First-principles data

| Crystal | Case | Functional | Result |
|---|---|---|---|
| m-hafnium oxide | sulfur–magnesium complex (S_O–Mg_Hf), q = 0, 3-fold coordinated O site, host O–Hf bond lengths 2.04–2.14 Å | r2SCAN | q_Bader(O) for one atom 1.7 Å from the defect center -1.23 e; q_Bader(O) for one atom 2.2 Å from the defect center -1.32 e; q_Bader(O) for one atom 2.3 Å from the defect center -1.37 e; q_Bader(Hf) for one atom 2.5 Å from the defect center 2.56 e; q_Bader(Hf) for one atom 2.7 Å from the defect center 2.56 e; q_Bader(O) for one atom 2.8 Å from the defect center -1.38 e |
| (101) surface of α-cristobalite SiO2 with a single-silanol density of 4.9 nm⁻² | O atom (in a molecule with no bond to the surface; bonded to H and Si; accepting 2 H bonds from O, donating an H bond to O) of intact adsorbed SiMe3(OH), adsorbed at an areal density of 0.61/nm² | r2SCAN on r2SCAN+rVV10 geometries | atoms-in-molecules (AIM) charge on O in the ground state -1.46 e; Bader charge of O with the core hole (hole charge included) -0.86 e; adsorbate Bader electron gain in the core-hole state (overstates charge transfer) 0.13 |